Computed values

compound, system, functional, remark, result
electron-induced loss of a singly charged fluorine cation from gas-phase CrOF4 leaving neutral CrOF3 and 2 free electrons, -, r2SCAN-D4//ωB97X-D3(BJ), not checked against measurements; the double hybrid and the other functionals disagree, thermochemical threshold energy at 0 K 19.92 eV
"Cl-terminated Si(100)-(2×1), one Cl per surface dimer atom", "reaction Cl* + Si2H6 → SiH3* + SiH3Cl, 1.18 nm² cell", optB88-vdW//r2SCAN+rVV10, not checked against measurements, reaction energy (from the separated reactants to the separated products) -0.32 eV